Computed values

[HSE06-D3//r2SCAN+rVV10] tricarbonyl(1,3-cyclohexadiene)ruthenium adsorbed on amorphous SiO2 with 2.1 OSiMe3 and 2.1 OH per nm², coverage 0.69 per nm², intact (remark: not checked against measurements; one small patch, and a learned potential made the glass; the surface is metastable, as it has a lower form): adsorption energy (negative if bound) = -0.84 eV